Simulation summary

GaAs(110) with 1 ML OH atop surface Ga and 1 ML H atop surface As (one per site), band of the bend of OH bonded to Ga (5 modes per cell) at the reacting site before the step O-H* + MoO2Cl2 → O-MoO2Cl* + HCl, 1.4 nm² supercell; r2SCAN+rVV10 (remark: not checked against measurements); absolute IR intensity A per cell (E-field perpendicular to the surface) 90 km/mol
amorphous Ga-Zn-O with Ga:Zn = 2:1, O atom (bonded to 3 Ga; 2.59 Å from the defect) at an O vacancy holding one H (charge +1; as H on metal; the missing O was bonded to 2 Ga and 1 Zn; nearest metals Zn at 1.9 Å, Ga at 2.0 Å, Ga at 2.5 Å, Ga at 3.1 Å and Ga at 3.2 Å); DFT-r2SCAN (remark: not checked against measurements; a learned potential made the glass; without the cell's charged background, about 0.2 eV higher per unit of positive charge; with the core hole its sign may differ); O 1s binding energy shift without final-state effects, relative to the O average in the defect-free film 0.78 eV; O 1s binding energy shift without final-state effects, relative to the same atom in the absence of the defect 0.36 eV